Task: estimate the rev-vdW-DF2 result for H in place of one Ru atom 3.9 Å below the stepped Ru(10-15) surface (H sits at the side of the vacancy, whose formation is included).
Answer: height of H above the clean surface's top atoms -4.77 Å, displacement of H from the lattice site 1.38 Å, distance from H to the nearest Ru 1.94 Å, Bader charge of H -0.13 e and largest displacement of a host atom 0.04 Å

Task: estimate the rev-vdW-DF2 result for interstitial H in the subsurface of Si-terminated PtSi(011) (axes b < a < c, weakest-bound atom of a 10.1 H atoms/nm² adlayer (8 per cell), rest left on the surface, most stable site 2.37–4.73 Å below the surface).
Answer: height of H above the clean surface's top atoms -5.42 Å, distance from H to the nearest Pt 1.75 Å, distance from H to the nearest Si 1.96 Å, distance from H to the nearest other H of the layer 6.85 Å and Bader charge of H -0.12 e

Task: estimate the rev-vdW-DF2 result for N-terminated ε-TaN(10-11) slab with H in a subsurface interstitial position (1.2 H atoms/nm², lowest-energy site 2.15–4.3 Å below the surface).
Answer: height of H above the clean surface's top atoms -3.94 Å, distance from H to the nearest Ta 1.96 Å, distance from H to the nearest N 2.31 Å and Bader charge of H -0.47 e

Task: estimate the rev-vdW-DF2 result for the saddle-point geometry for H migrating into the ferromagnetic Co(0001) surface (most weakly bound H adatom at a coverage of 14.7 atoms/nm² (7 per cell), the rest remaining adsorbed, between its most stable surface site and its most stable subsurface site within 2.15 Å of the surface) (remark: the saddle leads to a state with another adatom moved).
Answer: height of H above the clean surface's top atoms -0.21 Å, distance from H to the nearest Co 1.56 Å, distance from H to the nearest other H of the layer 2.73 Å, Bader charge of H -0.27 e and change in the slab's magnetic moment -2.6 μB

Q: What does rev-vdW-DF2 give for H adsorbed on Rh(100) (6 H adatoms per cell (10.4 nm⁻²), the most weakly bound one in its preferred site while the rest remain adsorbed)?
A: The height of H above the clean surface's top atoms is 1.16 Å, the distance from H to the nearest Rh is 1.76 Å, the distance from H to the nearest other H of the layer is 2.98 Å and the Bader charge of H is -0.12 e.

Task: estimate the rev-vdW-DF2 result for a single H-for-Ni substitution 1.4 Å under the terminating Al plane of NiAl(100) (H sitting off-center within the vacancy, E_f of the vacancy included) (remark: metastable, as the impurity lies lower away from the site).
Answer: height of H above the clean surface's top atoms -1.34 Å, displacement of H from the lattice site 1.22 Å, distance from H to the nearest Ni 1.57 Å, Bader charge of H -0.64 e and largest displacement of a host atom 0.20 Å

Q: What does rev-vdW-DF2 give for a single H-for-Ta substitution 3.3 Å under the terminating Si plane of TaSi2(10-12) (H sitting off-center within the vacancy, E_f of the vacancy included)?
A: The height of H above the clean surface's top atoms is -3.34 Å, the displacement of H from the lattice site is 1.63 Å, the distance from H to the nearest Si is 1.75 Å, the distance from H to the nearest Ta is 1.89 Å, the Bader charge of H is -0.49 e and the largest displacement of a host atom is 0.52 Å.

Q: What does rev-vdW-DF2 give for H adsorbed on Cu(100) (6 H adatoms per cell (10.2 nm⁻²), the most weakly bound one in its preferred site while the rest remain adsorbed) (remark: metastable, as a structure with another adatom moved lies lower)?
A: The height of H above the clean surface's top atoms is 0.59 Å, the distance from H to the nearest Cu is 1.87 Å, the distance from H to the nearest other H of the layer is 2.91 Å and the Bader charge of H is -0.24 e.

Q: What does rev-vdW-DF2 give for atomic H on the Al-terminated θ-CuAl2(001) surface (1.4 H atoms per nm², energetically preferred site)?
A: The height of H above the clean surface's top atoms is 1.95 Å, the distance from H to the nearest Al is 1.61 Å and the Bader charge of H is -0.68 e.

Task: estimate the rev-vdW-DF2 result for H in place of one Ru atom 0.2 Å below the Ru/Si-terminated CsCl-type RuSi(110) surface (H sits at the side of the vacancy, whose formation is included).
Answer: height of H above the clean surface's top atoms 0.95 Å, displacement of H from the lattice site 2.22 Å, distance from H to the nearest Si 1.71 Å, distance from H to the nearest Ru 1.79 Å, Bader charge of H -0.43 e and largest displacement of a host atom 0.17 Å